Calculated properties

DFT-HSE06 run on near-interface Si dangling bond (N3 backbonds) + NH2, Si3N4 on polar GaN, 1.0 Å into the amorphous Si3N4 from interface 2, the N face, (000-1), of GaN against Si3N4 (remark: one site in one model; shallow levels aren't counted; a lower structure may be missing; the carrier is trapped on other atoms nearby) finished: stable charge with the Fermi level at the VBM of GaN = 1 e, stable charge with the Fermi level at the CBM of GaN = 0.00 e
r2SCAN on HSE06 geometries run on zinc-blende GaAs (F-43m), Si on Ga's site next to a vacancy of Ga, charge 0, spin 1, about C1 symmetry, nucleus: Ga with 4 As at 2.45 to 2.52 Å, 5.95 Å from the atom with the most spin (remark: the ground state is unsure) finished: net spin on the atom (in its Voronoi cell) = 0.024 electrons
DFT (LDA) run on (In, Li) co-doped rutile TiO2 (1 Ti-site In and 1 interstitial Li in 16 f.u.), lowest arrangement found, stress-free, space group P1, the ideal rutile cell's axes a ≤ b, single domain at 0 K and fixed strain (remark: the same calculation in r2SCAN+rVV10 missed its lab check; the rutile cell can't hold a distortion that may lower it; undoped rutile TiO2 comes out much too soft) finished: lowest principal static permittivity = 97.2, middle principal static permittivity = 143, highest principal static permittivity = 175
DD-r2SCAN + one-dimensional multiphonon theory with HSE06 coupling run on m-HfO2, Mg at the Hf position adjacent to Ti at the Hf position (Mg_Hf–Ti_Hf), net spin 0 μB at charge -2 and 1 μB at charge -3 (remark: the pair isn't bound at some charges; such values missed their lab check badly, and real capture can be far faster) finished: direct multiphonon capture cross-section at 300 K (electron capture at charge -2) = 1.8e-20 cm²
r2SCAN ΔSCF run on amorphous gallium-zinc oxide (1:2 Ga:Zn), Ga atom (neighbours O at 1.85, 1.87 and 1.88 Å; H at 1.65 Å; nearest metal Zn at 2.97 Å; 1.65 Å from the defect) at an O vacancy holding two H (charge +2; as one H on metal and a hydroxyl; the missing O was bonded to 1 Ga and 3 Zn; nearest metals Ga at 1.7 Å, Zn at 2.1 Å, Zn at 2.3 Å, Zn at 2.9 Å and Ga at 3.4 Å) (remark: not checked against measurements; a learned potential made the glass; without the cell's charged background, about 0.2 eV higher per unit of positive charge) finished: core-level Ga 2p binding-energy shift (relative to its element's mean in the defect-free film) = 0.63 eV
transition-state theory on RPBE//r2SCAN+rVV10 run on bare Ge(100), with buckled dimers (p(2×2)), reaction H2S → SH* + H* (dissociative adsorption), 1.28 nm² cell (remark: r2SCAN+rVV10 missed its lab check on barriers) finished: log10 of the rate constant of crossing the barrier in s⁻¹ (from the adsorbed state, 100 °C) = 10.0, log10 of the rate constant of crossing the barrier in s⁻¹ (from the adsorbed state, 200 °C) = 10.4, log10 of the rate constant of crossing the barrier in s⁻¹ (from the adsorbed state, 300 °C) = 10.6, log10 of the rate constant of crossing the barrier in s⁻¹ (from the adsorbed state, 400 °C) = 10.8
r2SCAN+rVV10 run on a 6-layer stack of WSe2 in AbA CaC AbA CaC AbA BcB stacking, sites lettered from the bottom, anions in capitals (remark: not checked against measurements) finished: mean electrostatic potential at layer 2's atoms minus layer 1's (from the bottom) = 54.1 mV, electron transfer upward from layer 1 to layer 2 = -1.53 ×10¹² cm⁻², mean electrostatic potential at layer 3's atoms minus layer 2's (from the bottom) = -46.7 mV, electron transfer upward from layer 2 to layer 3 = 1.50 ×10¹² cm⁻², mean electrostatic potential at layer 4's atoms minus layer 3's (from the bottom) = 47.0 mV, electron transfer upward from layer 3 to layer 4 = -1.50 ×10¹² cm⁻²
DFT-r2SCAN run on WSi2 (#139), Re at the Si position (Re_Si), rich limits set by the pure elements or spontaneous vacancies, ignoring other compounds (remark: not checked against measurements; may not be converged with the cell's size) finished: solution energy (W-rich, Re from bulk Re) = 3.55 eV, solution energy (Si-rich, Re from bulk Re) = 4.02 eV
HISS run on a Si dangling bond (backed by two Si and one O) near the interface of SiO2 on Si(001), 1.2 Å into the Si from interface 1, total charge 0, reaction: Si-Cl + H2O → Si-OH + HCl (remark: one path at one site in one model; an end point may not be fully relaxed; not checked against measurements) finished: energy of the initial state relative to the neutral passivated site alone and H2O in the gas = -0.36 eV, energy of the transition state relative to the neutral passivated site alone and H2O in the gas = 0.86 eV, energy of the final state relative to the neutral passivated site alone and H2O in the gas = 0.77 eV
TASK on r2SCAN geometries run on Ce_Zn-doped MgZnO2 (Pmc2_1, 3.12% of Zn sites, 6.6×10^20 cm^-3), ordered alloy, periodic array of neutral dopants, at the undoped r2SCAN lattice, no spin-orbit coupling (remark: not checked against measurements) finished: mean energy of the lowest majority-spin Ce f level in the conduction band (above the valence band edge) = 3.90 eV, bottom of the lowest majority-spin Ce f level in the conduction band (above the valence band edge) = 3.90 eV, top of the lowest majority-spin Ce f level in the conduction band (above the valence band edge) = 3.91 eV, filling of the lowest majority-spin Ce f level in the conduction band = 100 %, share on Ce of the lowest majority-spin Ce f level in the conduction band = 99 %
DFT-HSE06 run on a-In-Sn-Zn-O (In:Sn:Zn = 1:1:1) containing an H_i defect (remark: a learned potential made the glass; not checked against measurements; the RPA puts such levels lower in energy; some of its traps are shallow in r2SCAN, and may ionise in a larger cell) finished: standard deviation over samples of the transition level (+1/-1, between each charge's most stable site) = 0.21 eV
ωB97X-D3(BJ) run on the gas-phase protolysis AlH(CH3)2 + CH3CH(CH3)OH → Al(CH3CH(CH3)O)(CH3)2 + H2 finished: Al-O distance (new bond in the first product) = 1.70 Å, Al-O Mayer bond order (new bond in the first product) = 1.14, Hirshfeld charge on the Al in the first product = 0.61 e, H-H distance (new bond in the second product) = 0.76 Å, H-H Mayer bond order (new bond in the second product) = 1.00
CCSD(T)//ωB97X-D3(BJ) run on the gas-phase ligand exchange MgCp2 + AlCl3 → MgCpCl + AlCpCl2 (remark: not checked against measurements) finished: reaction enthalpy at 298 K = 33.3 kJ/mol
PBE0-D3(BJ) on r2SCAN+rVV10 geometries run on amorphous-phase WO3, reaction W-O + H2O → W-OH + H-O of one molecule with one W-O bond, lowest found in a search over such bonds (remark: the same calculation in r2SCAN+rVV10 missed its lab check on reaction energies; a learned potential made the glass; its cells are open ones, with large voids; the search is unsure in glasses with a metal) finished: reaction energy (from the free gas and the empty glass, negative if favourable) = -1.30 eV
r2SCAN+rVV10 run on supported Mg_6 cluster on hydroxylated α-Al2O3(0001) at a bridging-OH density of 15.3 nm⁻², lowest heaped or upright form finished: shortest Mg-Mg distance within the cluster = 2.97 Å, shortest distance to a surface O atom = 2.07 Å, net Bader charge on the cluster = 0.53 e, net Hirshfeld spin moment on the cluster = 0.1 μB, adhesion energy against the free cluster frozen in this shape (positive if bound) = 2.55 eV
r2SCAN+rVV10 run on c-CeO2(100) (fluorite, Fm-3m, free-standing slab, 6 cation layers), in-plane lattice relaxed, with areas as cut, bare (remark: the same calculation in HSE06 missed its lab check; the k-mesh can miss a band edge) finished: ionisation energy (from the bulk band edge, mean of both faces) = 7.75 eV
ωB97M-V//r2SCAN+rVV10 run on GaMe3 adsorbed on bare rutile GeO2(110), coverage 0.93 per nm², reacted: split into GaC2H6 (on O) and CH3 (on Ge), 1 Ga-C bond opened (remark: not checked against measurements; depends on the slab's thickness; other products may be lower) finished: reactive adsorption energy from the gas (negative if exothermic) = -2.84 eV
PBE0-D4//rev-vdW-DF2 run on solid Fe2(C2H4OSe2)(CO)6 (C2H4OSe2 has SMILES [Se-]COC[Se-]), molecular crystal, space group P21, 2 formula units per primitive cell, an ordered model of a disordered crystal (remark: the same calculation in rev-vdW-DF2 missed its lab check on differences between like compounds) finished: static sublimation energy (no vibrations) = 104.7 kJ/mol, sublimation enthalpy at 298 K = 99.7 kJ/mol, D4 dispersion part of the static sublimation energy = 110.2 kJ/mol
RPBE + transition-state theory with a kT/h prefactor run on SiO2 on Si0.75Ge0.25(001) strained to Si, Si dangling bond (backed by two Si and one Ge, a model of the Pb1 centre) near the interface, 1.0 Å into the Si0.75Ge0.25 from interface 1, total charge 0, reaction: Si-Cl + H2O → Si-OH + HCl (remark: one path at one site in one model; an end point may not be fully relaxed; not checked against measurements) finished: log10 of the zero-point-corrected forward rate per second (at 125 °C) = -5.1, log10 of the zero-point-corrected forward rate per second (at 400 °C) = 2.5, log10 of the zero-point-corrected reverse rate per second (at 125 °C) = 2.6, log10 of the zero-point-corrected reverse rate per second (at 400 °C) = 7.0
r2SCAN+rVV10 on rescaled PBEsol geometries run on Pt (Fm-3m), step along [011] on the (100) surface, unreconstructed, one layer high (remark: not checked against measurements; not converged with the slab's thickness or the k-mesh; fitted to a few narrow terraces) finished: step-step repulsion coefficient A (in an energy per length of A/w² for terraces of width w) = 747 meV Å
r2SCAN on HSE06 geometries run on 4H-SiC (P63mc), Cl on C's site next to Si on C's site, 4H polytype, charge +2, spin 1/2, on the hexagonal site of C and the quasi-cubic site of C, about Cs symmetry, nucleus: Si with 4 C at 1.88 to 1.89 Å and 1 Si at 2.64 Å, 2.64 Å from the atom with the most spin, mean of 2 alike (remark: the isotropic part lacks core polarization) finished: isotropic ²⁹Si hyperfine coupling a = -28.2 MHz, axial ²⁹Si hyperfine coupling b (A∥ = a + 2b) = -0.65 MHz
harmonic transition-state theory on rev-vdW-DF2 run on dissociation of adsorbed HCOOH into adsorbed HCOO and H on Ru(10-15) at an EtCp precoverage of 1.8 nm⁻², 1.69 nm² cell (remark: this method missed its lab check on clean surfaces' barriers) finished: log10 of the backward rate constant in s⁻¹ (300 °C, per site at unit coverages) = -2.5
DFT-r2SCAN run on Ti2CN (#141), interstitial Sb (Sb_i), an ordered alloy (remark: not checked against measurements; it pushes an atom of N off its site) finished: solution energy (against bulk Sb) = 12.40 eV
LAK on r2SCAN geometries run on amorphous indium-zinc oxide (2:1 In:Zn), O atom (bonded to 1 In and 3 Zn; 3.42 Å from the defect) at an O vacancy holding one H (charge +1; as H on metal; the missing O was bonded to 3 In; nearest metals In at 1.7 Å, In at 2.0 Å, In at 3.3 Å, Zn at 3.5 Å and In at 3.6 Å) (remark: such values missed their lab check; a learned potential made the glass; includes a lasting rearrangement of the glass) finished: quadrupole coupling C_Q of ¹⁷O = -2.50 MHz